Simulation summary

We ran HSE06 on the (001) surface of marcasite-type ruthenium diantimonide (outermost layer RuSb$_2$, subsurface RuSb$_2$, from the bulk band edges) and found that its ionization potential is 4.52 eV.
We ran r2SCAN with HSE06 band edges on C on O's site in NaGaO2 in Pna21 (site 4a at 0.04 0.59 0.36) (remark: further charges may be stable) and found that its ZPL (e⁻ capture at q = +2) is 2.36 eV, its relaxation energy E$_{rel}$ (electron capture, initial charge +2) is 1.36 eV, its average phonon energy for electron capture in charge state +2 is 93 meV, its classical electron capture barrier for charge state +2 is 0.19 eV, its E$_{em}$ (radiative e⁻ capture, initial charge +2) is 1.00 eV and its photoluminescence linewidth at room temperature for recombination of a conduction-band electron with the defect in charge state +2 is 0.86 eV.
We ran r2SCAN with HSE06 band edges on a Zn-for-Cu substitution in monoclinic Cu$_4$Na$_2$S$_3$ in C2/m (most favourable growth environment for this defect, position 4i, (x, y, z) = (0.09, 0, 0.01)) (remark: further charges may be stable) and found that its formation energy E$_f$ of the defect with charge +1 for a Fermi level at the top of the valence band is 0.77 eV and its formation energy E$_f$ of the defect with charge -1 for a Fermi level at the top of the valence band is 2.01 eV.
When the B_Y + Y_B antisite pair in cubic yttrium hexaboride (YB$_6$) in Pm$\bar{3}$m (charge: 0) is calculated with r2SCAN (remark: ends as another defect, in which an exchanged atom lies far from the site that it was given), the formation energy of a pair of neighbouring anti-site defects is 11.01 eV.
We ran r2SCAN+rVV10 with HSE06 band edges on a Cu vacancy in tetragonal SnMgCu$_2$Te$_4$ in I$\bar{4}$2m (optimal growth conditions for forming the defect) and found that its formation energy E$_f$ of the defect with charge 0 for a Fermi level at the top of the valence band is 0.62 eV and its formation energy E$_f$ of the defect with charge -1 for a Fermi level at the top of the valence band is 0.68 eV.
We ran r2SCAN on a neutral Si vacancy in ZrSiS in P4/nmm (Si-rich) and found that its unrelaxed E$_{form}$ is 2.12 eV and its change in net magnetic moment is 0.0 μ_B.
We ran r2SCAN on the (100) surface of Co2Ni in Cmcm (ending in half a plane of Ni over Co) and found that its surface formation energy is 2.71 J/m².
When the (010) surface of SrGeO3 in P-1 (ending in 3 O over 2 Sr, from the bulk band edges) is calculated with r2SCAN, the ionization potential is 6.13 eV.
We ran r2SCAN+rVV10 with HSE06 band edges on a N-for-Se substitution in rhombohedral Zn$_2$TeSe in R3m (optimal growth conditions for forming the defect) and found that its formation energy E$_f$ of the defect with charge 0 for a Fermi level at the top of the valence band is 2.32 eV and its formation energy E$_f$ of the defect with charge -1 for a Fermi level at the top of the valence band is 2.38 eV.
We ran r2SCAN on a random alloy of Zr0.75Mn0.25O2 in P21/c and found that its average Zr–O nearest-neighbor distance is 2.13 Å and its average Mn–O nearest-neighbor distance is 1.93 Å.
When the (001) surface of Mg2CoIr5B2 in P4/mbm (ending in half a plane of Mg2CoB2 over 5 Ir) is calculated with r2SCAN, the out-of-plane displacement of outer magnesium atoms (positive away from the slab centre) is -0.10 Å, the out-of-plane displacement of outer cobalt atoms (positive away from the slab centre) is -0.26 Å and the out-of-plane displacement of outer boron atoms (positive away from the slab centre) is -0.25 Å.
We ran r2SCAN on the (0001) surface of hexagonal nickel germanide (NiGe) in P6$_3$/mmc (outermost layer Ni, subsurface Ge) and found that its WF is 4.49 eV.